Compound; Symmetry; Case; Functional; Remark; Result; experimental value
B7 N4 P3; I-4m2; under uniaxial strain of +3% in the [100] direction, other dimensions fixed; DFT (PBEsol); doubtful; directionally averaged hole effective mass (harmonic mean) 0.292 m_0; -
Al1 O8 Sc1 Ta2; I-4; -; DFT (PBEsol); -; directionally averaged hole effective mass (harmonic mean) 1.365 m_0; -
C5 Si4 Ti1; R3m; uniaxially strained by +1% along [1-100]; GFN1-xTB (tight binding); -; "directionally averaged hole effective mass (harmonic mean) 1.316 m_0; elastic strain energy 1.053 meV atom⁻¹; axial stress under uniaxial loading (tensile positive) 2.993 GPa"; -
F1 In1 N1; C2/m; -; optB86b-vdW; -; directionally averaged hole effective mass (harmonic mean) 2.001 m_0; -
Ca2Ti2SnO8; C2/m; -3% uniaxial strain along [001]; r2SCAN+D3(BJ)-ATM; doubtful; directionally averaged hole effective mass (harmonic mean) 2.606 m_0; -
C12O12Ru4S4; I-43m; -; hybrid DFT (HSE06); doubtful; directionally averaged hole effective mass (harmonic mean) 7.903 m_0; -
delafossite ScCuO2; R-3m; +4.5% (11-20) biaxial strain; hybrid DFT (HSE06); doubtful; directionally averaged hole effective mass (harmonic mean) 2.063 m_0; -
C6H4BBrO2; C2/c; -0.75% (001) biaxial strain; DFT (LDA); doubtful; directionally averaged hole effective mass (harmonic mean) 3.040 m_0; -
B1 Cl5 Ge1 H3 P1 Si1; P21/m; under 1 GPa pressure; r2SCAN+rVV10; doubtful; directionally averaged hole effective mass (harmonic mean) 1.733 m_0; -
Cd6 S3 Te4 Zn1; R3m; -; DFT (r2SCAN); -; directionally averaged hole effective mass (harmonic mean) 0.275 m_0; -
As1 Ba1 Bi1 O6; P312; -; PBEsol+D3(BJ); doubtful; directionally averaged hole effective mass (harmonic mean) 2.910 m_0; -
monoclinic benzene (C6H6); P21/c; -; HSE06+D3; doubtful; directionally averaged hole effective mass (harmonic mean) 2.571 m_0; -
Ba2 La1 Nb1 O6; C2/m; +3% shear, axes [010] and [100]; DFT (r2SCAN); doubtful; directionally averaged hole effective mass (harmonic mean) 1.952 m_0; -
Ba2SiO4; P21/m; -3.6% biaxial strain in the (100) plane, other dimensions held; DFT (PBEsol); doubtful; directionally averaged hole effective mass (harmonic mean) 4.968 m_0; -
SnPb5Se3TeS2; Cm; -; DFT (PBEsol); doubtful: the gap is so narrow that the bands may be inverted; directionally averaged hole effective mass (harmonic mean) 0.165 m_0; -
InAu3O6; P-1; -; SCAN+rVV10; -; directionally averaged hole effective mass (harmonic mean) 1.681 m_0; -
kesterite-type copper zinc silicon sulfide; -; -; AM05; -; directionally averaged hole effective mass (harmonic mean) 0.950 m_0; -
Ba1 Mg2 O8 P2; P-3; -; DFT (PBEsol); doubtful; directionally averaged hole effective mass (harmonic mean) 6.095 m_0; -
bismuth selenide (Bi2Se3); P31c; -; DFT (r2SCAN); doubtful; directionally averaged hole effective mass (harmonic mean) 0.540 m_0; Bi2Se3 (R-3m): hole mass 0.12 m_e
Bi1 H1 Rb1 Y1; R3m; -; DFT (r2SCAN); doubtful; directionally averaged hole effective mass (harmonic mean) 1.508 m_0; -
Cd1 K1 O2 Rb1; I4mm; +1.5% (001) biaxial strain; DFT (LDA); -; directionally averaged hole effective mass (harmonic mean) 2.195 m_0; -
Ag2 Al1 F6 Na1; Fm-3m; under 6 GPa pressure; DFT (LDA); doubtful; directionally averaged hole effective mass (harmonic mean) 3.140 m_0; -
Ac1 In1 O1 Te2; P4/nmm; -; DFT (r2SCAN); -; directionally averaged hole effective mass (harmonic mean) 0.397 m_0; -
carbon dioxide (CO2); R-3c; -; DFT (LDA); -; directionally averaged hole effective mass (harmonic mean) 5.053 m_0; -
In2 O5 Pb3 Se1; P4/mmm; -; DFT (r2SCAN); -; directionally averaged hole effective mass (harmonic mean) 0.489 m_0; -
Mg6 S5 Se1; C222; -; DFT (r2SCAN); doubtful; directionally averaged hole effective mass (harmonic mean) 0.726 m_0; -
tetragonal scheelite BiVO4; I41/a; +0.8% biaxial strain in the (001) plane; DFT (PBEsol); -; "directionally averaged hole effective mass (harmonic mean) 1.134 m_0; elastic strain energy 1.091 meV atom⁻¹; average in-plane stress (σxx + σyy)/2 (tensile > 0) 1.718 GPa"; -
C7H11NO5; P-1; under uniaxial strain of +2% in the [010] direction, other dimensions fixed; r2SCAN+D3(BJ); doubtful; directionally averaged hole effective mass (harmonic mean) 6.835 m_0; -
carbon diselenide (CSe2); P42/mnm; under 0.5 GPa pressure; r2SCAN+D3(BJ); doubtful; directionally averaged hole effective mass (harmonic mean) 0.835 m_0; -
SrGaSiH; P3m1; -1.2% biaxial strain in the (10-10) plane; DFT (PBEsol); doubtful: the gap is so narrow that the bands may be inverted; directionally averaged hole effective mass (harmonic mean) 0.374 m_0; -
C4H4I2CdN2; C2/c; -; r2SCAN+D3(BJ); -; "directionally averaged hole effective mass (harmonic mean) 0.674 m_0; GH 7.58 GPa; E_VRH 19.53 GPa; Poisson's ratio from the Hill-averaged bulk and shear moduli 0.288"; -
Na1 Nb1 O6 Sr1 Ti1; F-43m; -; DFT (r2SCAN); doubtful; directionally averaged hole effective mass (harmonic mean) 1.401 m_0; -